Calculated properties

Formula & Symmetry & Case & Functional & Remark & Top optical phonon [cm-1] \\
\hline
AlIn$_2$As$_2$Sb & I$\bar{4}$m2 & at 6 GPa & DFT (r2SCAN) & without LO-TO splitting & 361 \\